Simulation summary

fluorine diffusing along a symmetric Σ3 (112)[1-10] tilt grain boundary in BCC tungsten
functional: DFT (PBEsol)
remark: the same calculation in r2SCAN missed its lab check
relative stability of substitutional F (energy above the lowest-energy F state there): 0.00 eV
energy of interstitial F above the most favourable F configuration there: 0.27 eV

amorphous In-Ga-Zn-O (In:Ga:Zn = 3:1:1), O atom (of a hydroxyl; neighbours Ga at 2.15 Å (which has 5 O), In at 2.16 Å (5 O); H at 0.967 Å; 0.97 Å from the defect) at interstitial H (charge +1; as a hydroxyl; nearest metals Ga at 2.6 Å, In at 2.6 Å, In at 2.6 Å, In at 3.0 Å and Zn at 3.2 Å)
functional: HSE06 ΔSCF on r2SCAN geometries
remark: a learned potential made the glass; without the cell's charged background, about 0.2 eV higher per unit of positive charge
ΔBE(O 1s) relative to the O mean in the defect-free film: 1.99 eV

gaseous InCl2(SMe), name: dichloro(methanethiolato)indium
functional: ωB97M-V without VV10//ωB97X-D3(BJ)
net dipole moment: 2.55 D

polar o-phase (Pca21) HfO2 (111) film with 4 layers of metal ions and vacuum on both sides, polar axis c, with 1 × (F⁻ added on the positive face and O replaced by F on the negative face) per 45 Å² cell
functional: HSE06 on r2SCAN+rVV10 geometries
remark: not checked against measurements; the k-mesh can miss a band edge
E_vac − E_CBM(bulk) at the positive polar face: 2.56 eV
electron affinity from the bulk CBM at the negative polar surface: 1.90 eV

interstitial B in the subsurface of Al/Sc-terminated Al3Sc(111), 1.1 B atoms/nm², most stable site 2.15 to 4.3 Å deep
functional: RPBE on rescaled rev-vdW-DF2 geometries
remark: the same calculation in rev-vdW-DF2 missed its lab check on pure metals; a host atom moved far off its site
boron absorption energy (gas reference: BH3 minus 3/2 H2, negative for exothermic uptake): 0.33 eV
energy with respect to surface-adsorbed B: 0.49 eV

amorphous In-Ga-Zn oxide (In:Ga:Zn = 2:3:1), Ga atom (bonded to 4 O; 3.61 Å from the defect) at an O vacancy (charge 0; the missing O was bonded to 1 In, 1 Ga and 1 Zn; nearest metals Ga at 1.4 Å, Zn at 2.0 Å, In at 2.0 Å, In at 3.3 Å and Zn at 3.4 Å)
functional: r2SCAN meta-GGA
remark: such values missed their lab check; a learned potential made the glass; the sign means little, as η is near 1
C_Q (e²qQ/h) of ⁷¹Ga: 16.6 MHz
electric field gradient asymmetry parameter: 0.94

gas-phase reaction CuF → Cu + F
functional: a collision-limit estimate on PBE0-D3(BJ) with Lindemann falloff
remark: not checked against measurements
log10 of the upper-bound first-order rate constant (s⁻¹) at 300 °C under 100 Pa of N2: -28.1

t-Hf0.5Zr0.5O2:Mg (P42/nmc) with 9.38% Mg on the cation sublattice and 4.69% charge-compensating V_O on the O sublattice, stress-free, one quasi-random Zr15Hf14Mg3O61 cell
functional: HSE06 on r2SCAN+rVV10 geometries
remark: not checked against measurements
calculated bandgap energy (counting any defect levels): 5.5 eV

polar orthorhombic (Pca21) ZrO2 with Al on 6.25% of the cation sites and F on 3.12% of the anion sites, stress-free, one quasi-random Zr30Al2O62F2 cell, uniform polarization reversal with oxygen crossing the cation planes, through Pbcm
functional: DFT-LDA
remark: the same calculation in r2SCAN+rVV10 missed its lab check; real films switch at far lower fields
ideal coercive field from the steepest point of the switching energy profile, forward: 14.5 MV/cm
backward-switching intrinsic E_c, from the steepest gradient of the energy–polarization path: 11.5 MV/cm

TS2 of Si-N scission by HF(aq) (silicon nitride modeled as the cluster SiF3-N(SiH3)2), 3 further explicit waters, etchant at 1 mol/L, associative path; at this point: H transfer
functional: ωB97M-V/SMD//B3LYP-D4
Wiberg bond order between the central Si and the leaving N: 0.60
net atomic charge of the silicon centre from intrinsic atomic orbitals: 2.02 e
IAO-derived partial atomic charge on the N being displaced: -1.21 e

Al in Fm-3m, substitutional-interstitial Ti-O pair (Ti on the Al site), 108-site supercell, 3.48 Å apart, sharing 2 host neighbours, O beside 4 Al
functional: r2SCAN meta-GGA
remark: not checked against measurements; the interaction reaches far, so further shells and periodic images may matter
E_bind (> 0 attractive, < 0 repulsive): -0.083 eV

SiI4 bound to hydroxylated α-Al2O3(0001), areal density of bridging OH 15.3/nm², coverage 0.73 per nm², intact
functional: ωB97M-V//r2SCAN+rVV10
remark: not checked against measurements
adsorption energy E_ads (negative = exothermic): -0.68 eV

c-In2O3, As interstitial
functional: r2SCAN with HSE06 band edges
remark: a lower state may be missing; an unsure finite-size correction; such peaks were too low in GaN
PL band maximum ħω_max for radiative capture of a CBM electron in charge state +5: 1.29 eV

InGaZnO4 quenched into the amorphous state at 3 K ps⁻¹, Ga atom (with a share of the trapped electrons; neighbours O at 1.82, 1.84 and 1.86 Å; nearest metal Ga at 2.37 Å; 1.73 Å from the defect) at an O vacancy (charge 0; the missing O was bonded to 3 Ga; nearest metals Ga at 1.7 Å, Ga at 1.9 Å, Ga at 2.4 Å, Ga at 2.8 Å and Zn at 3.3 Å)
functional: HSE06 ΔSCF on r2SCAN geometries
remark: not checked against measurements; a learned potential made the glass
ΔBE(Ga 2p) relative to the Ga mean in the defect-free film: -0.54 eV

Al replacing Co at the Σ11 (113)[1-10] STGB in fluorite-structure CoSi2, one solute atom per 0.94 nm²
functional: RPBE
remark: not checked against measurements; the fracture surfaces are metastable
change in Griffith work of interfacial separation per solute atom (Rice-Wang, negative if embrittling), solute kept at the site where cleavage finds it: -1.05 eV

isolated neutral Na–Fe atom pair, lowest electronic state found, classical scattering by the repulsive part of the potential, by centre-of-mass energy
functional: scalar-relativistic r2SCAN
remark: not checked against measurements
transport cross section at 100 eV: 2.74 Å²
transport cross section at 300 eV: 1.52 Å²
transport cross section at 1000 eV: 0.705 Å²
transport cross section at 3000 eV: 0.325 Å²

the gas-phase ligand exchange NbBr5 + SiH2Cl2 → NbBr4Cl + SiH2BrCl
functional: transition-state theory with Eckart tunneling on PBE0-D3(BJ)//ωB97X-D3(BJ)
remark: not checked against measurements
log10 of the high-pressure-limit rate constant (cm³ molecule⁻¹ s⁻¹) at 100 °C: -24.5
log10 of the high-pressure-limit rate constant (cm³ molecule⁻¹ s⁻¹) at 200 °C: -22.5
log10 of the high-pressure-limit rate constant (cm³ molecule⁻¹ s⁻¹) at 300 °C: -21.2
log10 of the high-pressure-limit rate constant (cm³ molecule⁻¹ s⁻¹) at 400 °C: -20.3

gas-phase dissociative ionization e⁻ + Hf(vinyl)4 → Hf(vinyl)3 + C2H3⁺ + 2 e⁻
functional: r2SCAN-D4//ωB97X-D3(BJ)
remark: not checked against measurements
thermochemical onset at 0 K: 12.21 eV

β-Ga2O3 in C2/m, N-vacancy pair (N_O–V_O), in its lowest form at each charge
functional: HSE06 hybrid DFT
remark: not checked against measurements
defect relaxation volume in charge state +1 at E_F = E_VBM: 7.3 Å^3
ΔV_rel (q = +1, E_F = E_C): 14.7 Å^3
slope of defect formation energy vs. (001) biaxial tensile strain, charge state +1, Fermi level at VBM: -71 meV/%
strain coefficient of the formation energy for uniaxial stress along [100], tension positive, charge state q = +1, E_F = VBM: -4 meV/%

bare Co(0001) surface relative to amorphous SiO2 with 4.1 OH nm⁻², initial uptake of bis(cyclopentadienyl)cobalt after the inhibitor aniline (100 Pa; a full layer wherever it stays), precursor at 10 Pa
functional: transition-state theory on optB88-vdW//r2SCAN+rVV10 (no better than guessing on published processes)
remark: r2SCAN+rVV10 missed its lab check on sticking probabilities; first steps on ideal surfaces, not a film's selectivity; one patch of a glass that a learned potential made; the limits are for a further step that takes 1 s or no time; the slab has a lower form; this approach missed its lab check on selectivity; uptake on Co(0001) may be too high
lower bound on the orders of magnitude by which uptake is faster on Co(0001) than on SiO2 at 150 °C: 3.1
upper bound of log_10(r_Co(0001)/r_SiO2), r = uptake rate, at 150 °C: 7.1

TiO2 (amorphous), one H2O molecule, at one cell's bottleneck, centred 1.59 Å from the nearest atom of the undisturbed glass, closest contact H to O 1.38 Å
functional: r2SCAN+rVV10
remark: not checked against measurements; a learned potential made the glass; bonds of the glass change; for the intact gas, which may also react with the glass; the gas reacts beyond the saddle; a lower path may be missing
activation energy of permeability (peak of the lowest-barrier path across the glass, gas-phase reference): 2.10 eV
activation energy for diffusion, from the most stable site to the top of the easiest path through the glass: 3.14 eV
ZPVE contribution to the permeation energy barrier: 0.11 eV

bare Ru(0001) surface, tetrakis(tert-butoxo)hafnium adsorbed on a full inhibitor layer of butanal (bound by butanal → C4H7O* + ½ H2; 3.8 per nm²), less one molecule per cell,, 1.57 nm² cell, gas at 10 Pa
functional: transition-state theory on r2SCAN+rVV10
remark: not checked against measurements; the inhibitors move aside, over an unknown barrier; with estimated vibrations
log₁₀ of the equilibrium fractional surface coverage of the undissociated molecule at 250 °C, reactions excluded: -5.7

TiN (100), bare, reaction Ru(tmm)(CO)3 → Ru(tmm)(CO)2* + CO* (Ru(tmm)(CO)3 = tricarbonyl(trimethylenemethane)ruthenium) at a full inhibitor layer of benzenethiol (bound by PhSH → C6H5S* + ½ H2; 2.8 per nm²), 1.78 nm² cell, gas at 10 Pa
functional: transition-state theory on optB88-vdW//r2SCAN+rVV10
remark: not checked against measurements; a higher saddle may lie on the way; from a constrained structure, not a true saddle; its electronic state is in doubt; other bonds change too; the product can fall back, so it assumes a further step that takes 1 s; with estimated vibrations
log10 of the net rate per site in s⁻¹ at 150 °C, for this reaction in the absence of competing ones: -13.4
log10 of the net rate per site in s⁻¹ at 250 °C, for this reaction in the absence of competing ones: -13.4
log10 of the net rate per site in s⁻¹ at 350 °C, for this reaction in the absence of competing ones: -13.4

bare wurtzite ZnO(10-10), surface Zn atom (bonded to 2 O, and to 2 Cl of the adsorbate; 0.2 Å above the adsorbate-free surface's top heavy atom) beside the adsorbed product of the step MoO2Cl* → MoO2* + Cl* (earlier: MoO2Cl2 dissociates at its bond to Cl), coverage 0.75 per nm²
functional: HSE06 ΔSCF on r2SCAN+rVV10 geometries
remark: its lab check passed, but had no case like this; the product may have lower forms
E_B(Zn 2p3/2) − E_B(substrate Zn 2p3/2): 1.08 eV

low quartz (SiO2), Os on the Si site, in its lowest form at each charge
functional: HSE06 hybrid DFT
remark: the supercell may bias an open shell's anisotropy; not checked against measurements
E_f(strained) − E_f(unstrained) for q = -1 at E_F = E_VBM, hydrostatic ΔV/V_0 = -1.5%: 46 meV
E_f(strained) − E_f(unstrained) for q = -1 at E_F = E_VBM, hydrostatic ΔV/V_0 = +1.5%: -41 meV
E_form(ε_biax = -2%) − E_form(ε_biax = 0), (001) plane, q = -1, E_F = E_V: 2 meV
E_form(ε_biax = +2%) − E_form(ε_biax = 0), (001) plane, q = -1, E_F = E_V: 38 meV
formation energy at -1% strain under [100] uniaxial stress relative to the unstrained crystal, charge state -1, energetically most favourable orientation, Fermi level at the valence band maximum: -37 meV
formation energy at +1% strain under [100] uniaxial stress relative to the unstrained crystal, charge state -1, energetically most favourable orientation, Fermi level at the valence band maximum: -83 meV

isolated neutral Kr–Rb atom pair, lowest electronic state found
functional: scalar-relativistic r2SCAN
ΔE from the lowest to the next-lowest electronic configuration found at R = 1.3 Å: 0.16 eV
ΔE from the lowest to the next-lowest electronic configuration found at R = 1.4 Å: 0.36 eV

amorphous In-Zn-O with In:Zn = 1:1, O atom (bonded to 1 In and 2 Zn at 1.92 to 2.05 Å), defect-free, quenched sample 2
functional: LAK on r2SCAN geometries
remark: such values missed their lab check; a learned potential made the glass
¹⁷O quadrupole coupling constant (C_Q): 5.40 MHz

ZrHfO4 in Pc, Mg-H pair (Mg_Hf–H_i), polar orthorhombic phase, Hf and Zr in alternate (001) planes, charge -1, atom: O with 1 H at 0.97 Å, 1 Mg at 2.13 Å, 1 Hf at 2.24 Å and 1 Zr at 2.31 Å, 1.0 Å from the defect
functional: r2SCAN ΔSCF
remark: such values missed their lab check
ΔE_B(O 1s) relative to the same site in the perfect lattice: 1.73 eV
O 1s core-level binding energy shift relative to the average over O sites in the perfect crystal: 1.51 eV
initial-state term of ΔE_B(O 1s) (defective minus perfect crystal, same site): 0.96 eV
final-state contribution to the O 1s core-level shift relative to the same site in the perfect crystal: 0.77 eV

reaction Rh(hfac)(CO)2* + H* → Rh(CO)2* + Hhfac* on Rh(111), Hhfac: hexafluoroacetylacetone (enol), hfac: hexafluoroacetylacetonate
functional: harmonic transition-state theory on r2SCAN+rVV10//rev-vdW-DF2
remark: the same calculation in rev-vdW-DF2 missed its lab check on barriers; the saddle is only one stage's, and another may be higher; DFT didn't follow the whole path; the slab's lower magnetic state isn't used
log10 of the forward rate constant in site⁻¹ s⁻¹ at 200 °C and unit coverages: -2.7
log10 of the forward rate constant in site⁻¹ s⁻¹ at 300 °C and unit coverages: 0.3
log10 of the forward rate constant in site⁻¹ s⁻¹ at 400 °C and unit coverages: 2.3
log10 of the backward rate constant in site⁻¹ s⁻¹ at 300 °C and unit coverages: 3.6

clean C54-TiSi2(001), Cl atom (bonded to Si; Cl-Si 2.05 Å; one of 2 alike) of intact adsorbed Si2Cl6, coverage 0.64 per nm²
functional: r2SCAN ΔSCF on r2SCAN+rVV10 geometries
remark: its lab check passed, but had no case like this; the thin slab distorts; the surface is metastable, as it has a lower form; partly dissociated, with a bond stretched by over 18%; at best metastable, as a reacted form is lower; a bond of the surface opens; a charge-transfer final state, so the main line may lie higher
binding energy of the Cl 2p3/2 photoemission line (zero at the Fermi level, calibrated using one measured line): 199.92 eV

Si(100)-(2×1) with two Cl per dimer, one on each dimer atom, MoO2Cl2 adsorbed, 1.18 nm² cell, gas at 10 Pa
functional: transition-state theory on r2SCAN+rVV10
remark: not checked against measurements
log₁₀ of the equilibrium fractional surface coverage of the undissociated molecule at 250 °C, reactions excluded: -10.1

the gas-phase dissociative ionization e⁻ + BH(NH2) → B(NH2) + H⁺ + 2 e⁻
functional: ωB97M-V//ωB97X-D3(BJ)
remark: not checked against measurements
thermochemical onset at 0 K: 16.30 eV